First-principles data

Task: estimate the HSE06 result for a two-dimensional (2D) nanosheet of monoclinic SnGeS₃ [No. 14] (1 layer).
Answer: electron effective mass 0.46 electron masses

Q: What does r²SCAN+rVV10 give for substitutional tantalum on the platinum site in tetragonal PtS (platinum monosulfide) [No. 131] (1 in 16) (remark: doubtful: the moment doesn't fit the electron count, so bands are partly filled on this k-mesh)?
A: The net spin moment of the cell is 2.255 μB and the largest spin moment on one atom is 0.851 μB.

Q: What does r²SCAN+D3(BJ)-ATM give for neutral interstitial fluorine in double perovskite Ca₂OsInO₆ (40-atom cell, from the pure elements) (remark: not the ground state)?
A: The formation energy is -0.48 eV.

Task: estimate the r²SCAN+SOC result for a (112̄0)-oriented surface of hexagonal YTaN₂ [No. 194] (6.3 Å film).
Answer: work function 3.17 eV

Task: estimate the PBEsol result for orthorhombic MgCdSeTe [No. 24].
Answer: shear modulus (Hill average) 13.68 GPa, Young's modulus (Hill average) 37.13 GPa and Poisson's ratio (Hill average) 0.357

Task: estimate the HSE06 result for trigonal Cd₃ZnS₃Te [No. 156].
Answer: computed smallest direct gap 0.619 eV

Q: What does r²SCAN give for a neutral vacancy on the lanthanum sublattice (next to 3 Sn and 3 Te) in triclinic La₆Sn₂Te₃S [No. 2] (36-atom cell)?
A: The mean outward shift of the defect site's first shell of neighbours is -0.018 Å and the largest shift of a host atom is 0.078 Å.

Task: estimate the PBEsol result for a (0001)-oriented surface of hexagonal Ba₃IrC₃N₃ [No. 176] (11.4 Å film).
Answer: electron affinity 1.93 eV

Q: What does PBEsol give for a neutral strontium self-interstitial in rhombohedral SrLaPSe [No. 160] (28-atom cell)?
A: The largest shift of a host atom is 0.417 Å.

Task: estimate the optB88-vdW result for substitutional cobalt on the nickel site in hexagonal Zr₃IrNi₂Zn₃ [No. 189] (1 in 6).
Answer: density of states within about 0.4 eV of the Fermi level 0.741 states/eV per atom

Q: What does HSEsol give for a (101̄0)-oriented surface of trigonal MgZn₂F₆ [No. 162] (4.4 Å film)?
A: The computed band gap is 6.43 eV.

Q: What does PBEsol give for the (101) surface of Ba3Ca4 [I4/mmm] (9.2 Å film)?
A: The work function is 2.62 eV.